Simulation summary

1. hexagonal FeZn$_{2}$Al$_{6}$ (space group P-62m), -1% equibiaxial strain in (0001): PBEsol+DMFT largest lasting moment of a d shell in the paramagnet 0.175 μB, largest instantaneous moment of a d shell 1.605 μB, mass enhancement of the quasiparticles 1.094
2. orthorhombic DyCoAl$_{2}$ (space group Cmcm): DFT (PBEsol) volume 17 Å³/atom
3. monoclinic Zr$_{2}$Pt$_{2}$Te$_{3}$Se$_{5}$ (space group Pm), +1.6% strain applied along the [010] axis: r²SCAN+rVV10 density of states within about 0.4 eV of the Fermi level 0.189 states/eV per atom, energy relative to the unstrained cell 2.102 meV/atom, uniaxial stress, positive in tension 1.633 GPa
4. cubic NbMn$_{2}$Ga (space group Fm-3m): WC density of states within about 0.2 eV of the Fermi level 1.059 states/eV per atom, mean Fermi velocity 1.936 10⁵ m/s, spin polarisation near the Fermi level 7.22 %, largest spin moment on one atom 2.304 μB
5. IrRu7 (space group Fm-3m), on the lattice of IrCo7: DFT (r2SCAN) mean distance to the nearest neighbour 2.535 Å, mean distance from the Ru site to its 12 nearest neighbours 2.535 Å
6. monoclinic TaSi$_{2}$ (space group C2/m), -3% strain applied along the [001] axis: DFT (r2SCAN) density of states within about 0.2 eV of the Fermi level 0.526 states/eV per atom, energy relative to the unstrained cell 11.55 meV/atom, uniaxial stress, positive in tension -7.419 GPa
7. 2H-WS$_{2}$ (space group P6$_{3}$/mmc), shear strain of +3.6% between the [11-20] and [1-100] directions: r²SCAN+D3(BJ) (remark: doubtful) electron effective mass 0.55 m_e
8. hexagonal MoReTe$_{4}$ (space group P-6m2): rev-vdW-DF2 density of states within about 0.2 eV of the Fermi level 0.664 states/eV per atom
9. triclinic MgCdCoAs$_{2}$O$_{8}$ (space group P1), +1.6% (001) biaxial strain, out-of-plane dimension fixed: MACE-MPA-0 (machine-learned potential) energy relative to the unstrained cell 3.811 meV/atom, mean in-plane stress, positive in tension 2.749 GPa
10. rhombohedral LiGe$_{2}$ (space group R-3m), +3% strain along [0001], no Poisson relaxation: SCAN+rVV10 density of states within about 0.2 eV of the Fermi level 0.350 states/eV per atom, mean Fermi velocity 6.850 10⁵ m/s
11. orthorhombic Mg$_{2}$Zn$_{3}$O$_{5}$ (space group Imm2), -4.5% equibiaxial strain in (001): DFT (r2SCAN) electron effective mass 0.28 m_e
12. monoclinic C$_{6}$Cl$_{6}$ (space group P2$_{1}$/c): HSE06+D3 calculated smallest direct gap 4.731 eV
13. Hf4NiPd7Al4 (space group P-43m): MGGAC calculated band gap 0.0 eV
14. monoclinic C$_{4}$MnNS$_{5}$ (space group C2/c), at 4 GPa: r²SCAN+rVV10 volume 18 Å³/atom
15. trigonal Cd$_{5}$Hg$_{3}$S$_{8}$ (space group P3m1), -0.8% equibiaxial strain in (11-20): DFT (r2SCAN) strain normal to the (11-20) plane 0.947 %
16. cubic FeCo$_{2}$Pb (space group Fm-3m), cell parameters taken from FeCo$_{2}$Ga: SCAN magnetic moment 1.5 μB/atom
17. C6H14N4O6 (space group P21/c), +3% biaxial strain in the (100) plane: SG4 (remark: doubtful) electron effective mass 8.00 m_e
18. rhombohedral SnGe$_{3}$ (space group R3m): GFN1-xTB (tight binding) volume 26 Å³/atom
19. HfPd8 (space group I4/mmm), +2% uniaxial strain along [001]: r²SCAN+SOC calculated band gap 0.0 eV
20. Rh4Sb4SeS3 (space group R3), +3% biaxial strain in the (0001) plane, other dimensions held: SCAN0 calculated smallest direct gap 2.652 eV
21. tetragonal Y$_{2}$Ga$_{2}$Ge$_{2}$N (space group I4/mmm), at 2.5 GPa: DFT (r2SCAN) volume 18 Å³/atom
22. rhombohedral InGa$_{4}$Al$_{2}$Sb$_{7}$ (space group R3m), -1.5% equibiaxial strain in (0001): PET-OMAD-S (machine-learned potential) volume 29 Å³/atom
23. monoclinic C$_{4}$H$_{9}$NO$_{4}$S (space group Pc): HSE06+BSE binding energy of the lowest direct exciton 3.105 eV, refractive index at 589 nm with excitons 1.689
24. FeCoNi4 (space group C2/m): PBEsol+DMFT largest lasting moment of a d shell in the paramagnet 2.362 μB, largest instantaneous moment of a d shell 2.653 μB